{"formula": "an isolated pair of neutral Nb and Mo atoms", "case": "lowest electronic state found, head-on collision, by centre-of-mass energy", "xc": "scalar-relativistic r²SCAN", "remark": "not checked against measurements", "apsis of the collision at 1000 eV [Å]": 0.666, "apsis of the collision at 3000 eV [Å]": 0.4729}
{"formula": "two-atom system of uncharged Mn and Re in free space", "case": "lowest-energy state found, zero impact parameter, as a function of c.m. collision energy", "xc": "scalar-relativistic MP2", "remark": "not checked against measurements; lacks spin-orbit coupling, which matters here; far from CCSD(T), as second order isn't enough", "apsis of the collision at 10 eV [Å]": 1.379, "apsis of the collision at 30 eV [Å]": 1.247}
{"formula": "an isolated pair of neutral Si and Ta atoms", "case": "lowest electronic state found, head-on collision, by centre-of-mass energy", "xc": "scalar-relativistic ωB97M-V", "remark": "not checked against measurements", "apsis of the collision at 300 eV [Å]": 0.793, "apsis of the collision at 1000 eV [Å]": 0.560, "apsis of the collision at 3000 eV [Å]": 0.3914}
{"formula": "two-atom system of uncharged Br and I in free space", "case": "lowest-energy state found, zero impact parameter, as a function of c.m. collision energy", "xc": "scalar-relativistic Hartree-Fock", "remark": "not checked against measurements", "apsis of the collision at 1000 eV [Å]": 0.687, "apsis of the collision at 3000 eV [Å]": 0.4813}
{"formula": "two-atom system of uncharged Tc and Ru in free space", "case": "lowest-energy state found, zero impact parameter, as a function of c.m. collision energy", "xc": "scalar-relativistic CCSD(T)", "remark": "not checked against measurements", "apsis of the collision at 3 eV [Å]": 1.595, "apsis of the collision at 10 eV [Å]": 1.483, "apsis of the collision at 30 eV [Å]": 1.327, "apsis of the collision at 100 eV [Å]": 1.114, "apsis of the collision at 300 eV [Å]": 0.906, "apsis of the collision at 1000 eV [Å]": 0.683}
{"formula": "two-atom system of uncharged Y and Rh in free space", "case": "lowest-energy state found, zero impact parameter, as a function of c.m. collision energy", "xc": "scalar-relativistic LDA", "remark": "not checked against measurements", "apsis of the collision at 1000 eV [Å]": 0.669, "apsis of the collision at 3000 eV [Å]": 0.4744}
{"formula": "two-atom system of uncharged N and Pt in free space", "case": "lowest-energy state found, zero impact parameter, as a function of c.m. collision energy", "xc": "scalar-relativistic MP2", "remark": "not checked against measurements; lacks spin-orbit coupling, which matters here", "apsis of the collision at 1 eV [Å]": 1.333, "apsis of the collision at 3 eV [Å]": 1.296, "apsis of the collision at 10 eV [Å]": 1.202, "apsis of the collision at 30 eV [Å]": 1.060, "apsis of the collision at 100 eV [Å]": 0.860}
{"formula": "two-atom system of uncharged Fe and Rb in free space", "case": "lowest-energy state found, zero impact parameter, as a function of c.m. collision energy", "xc": "scalar-relativistic LDA", "remark": "not checked against measurements", "apsis of the collision at 1 eV [Å]": 1.876, "apsis of the collision at 3 eV [Å]": 1.715, "apsis of the collision at 10 eV [Å]": 1.488, "apsis of the collision at 30 eV [Å]": 1.268, "apsis of the collision at 100 eV [Å]": 1.014, "apsis of the collision at 300 eV [Å]": 0.799}
{"formula": "two-atom system of uncharged Ru and Ir in free space", "case": "lowest-energy state found, zero impact parameter, as a function of c.m. collision energy", "xc": "scalar-relativistic PBE0", "remark": "not checked against measurements", "apsis of the collision at 300 eV [Å]": 0.956, "apsis of the collision at 1000 eV [Å]": 0.729, "apsis of the collision at 3000 eV [Å]": 0.536}
{"formula": "two-atom system of uncharged C and Ga in free space", "case": "lowest-energy state found, zero impact parameter, as a function of c.m. collision energy", "xc": "scalar-relativistic CCSD(T)", "remark": "not checked against measurements", "apsis of the collision at 1000 eV [Å]": 0.3598, "apsis of the collision at 3000 eV [Å]": 0.2198}
{"formula": "two-atom system of uncharged Si and Sb in free space", "case": "lowest-energy state found, zero impact parameter, as a function of c.m. collision energy", "xc": "scalar-relativistic MP2", "remark": "not checked against measurements", "apsis of the collision at 1000 eV [Å]": 0.553}
{"formula": "two-atom system of uncharged Co and Pb in free space", "case": "lowest-energy state found, zero impact parameter, as a function of c.m. collision energy", "xc": "scalar-relativistic PBE0", "remark": "not checked against measurements; lacks spin-orbit coupling, which matters here", "apsis of the collision at 1 eV [Å]": 1.947, "apsis of the collision at 3 eV [Å]": 1.843, "apsis of the collision at 10 eV [Å]": 1.654, "apsis of the collision at 30 eV [Å]": 1.421, "apsis of the collision at 100 eV [Å]": 1.145}